At the DFT-r2SCAN level, Ta4Mn3Ru (space group Pmmm) shows a volume-normalized absorption cross section of a small nanosphere in water (400–700 nm) of 6.9 μm²/μm³ and a volume-normalized absorption cross section of a small nanosphere in water (700–1350 nm) of 3.0 μm²/μm³.